Calculated properties

compound  symmetry  system  theory  remark  result
vanadium disilicide (VSi2)  P6222, no. 180  C40, tension ∥ [10-10], all other σij = 0  GGA-PBEsol  -  true stress at 15% elongation 26.6 GPa; true stress at 16.2% elongation 26.7 GPa; true stress at 17.5% elongation 26.6 GPa; true stress at 20% elongation 25.8 GPa
gallium(III) antimonide (GaSb)  F-43m, no. 216  tensile axis ∥ [211], all other σij = 0  GGA-PBEsol  -  true stress at 1% elongation 0.81 GPa; true stress at 2.5% elongation 2.00 GPa; true stress at 5% elongation 3.83 GPa; true stress at 7.5% elongation 5.47 GPa; true stress at 10% elongation 6.85 GPa; true stress at 12.5% elongation 7.92 GPa
SnS2  P-3m1  1T polytype, in tension along [10-10], other stresses relaxed  rev-vdW-DF2  past the first instability in r2SCAN+rVV10  true stress at 15% elongation 9.63 GPa; true stress at 17.5% elongation 9.82 GPa; true stress at 20% elongation 9.59 GPa; true stress at 22.5% elongation 9.01 GPa
zirconium mononitride (ZrN)  Fm-3m, no. 225  tensile axis ∥ [221], all other σij = 0  RPBE  -  true stress at 15% elongation 37.0 GPa; true stress at 17.5% elongation 39.7 GPa; true stress at 20% elongation 41.5 GPa; true stress at 22.5% elongation 42.7 GPa; true stress at 25% elongation 43.3 GPa; true stress at 27.5% elongation 43.6 GPa
scandium trialuminide (Al3Sc)  Pm-3m, no. 221  L1_2, 4 GPa constant pressure, tensile load along [111], other stress components relaxed, stress and strain referenced to the state under pressure  RPBE  past the first instability in r2SCAN  true stress at 17.5% elongation 17.0 GPa; true stress at 20% elongation 17.4 GPa; true stress at 22.5% elongation 17.6 GPa; true stress at 25% elongation 17.8 GPa; true stress at 27.5% elongation 18.0 GPa; true stress at 30% elongation 18.0 GPa
niobium mononitride (NbN)  Fm-3m, no. 225  pulled along [111] under a steady isostatic pressure of 4 GPa, otherwise free to deform, stress and strain zeroed after pressurization  RPBE  in r2SCAN the structure is unstable, or nearly so, even before it's strained  true stress at 60% elongation 90.9 GPa
Sn  I41/amd  white-tin-type structure, in tension along [100], other stresses relaxed  r²SCAN  -  true stress at 1% elongation 0.52 GPa; true stress at 2.5% elongation 1.43 GPa; true stress at 3.8% elongation 2.16 GPa; true stress at 4.4% elongation 2.49 GPa; true stress at 4.7% elongation 2.51 GPa
molybdenum (Mo)  Im-3m, no. 229  ordered alloy formed by replacing 1 out of every 16 Mo atoms with Nb, neutral Mo15Nb supercell, space group Pm-3m, uniaxial tension along [100], transverse stresses relaxed  RPBE  -  true stress at 1% elongation 3.52 GPa; true stress at 2.5% elongation 8.36 GPa; true stress at 5% elongation 15.5 GPa; true stress at 7.5% elongation 21.5 GPa; true stress at 10% elongation 25.6 GPa; true stress at 11.2% elongation 26.7 GPa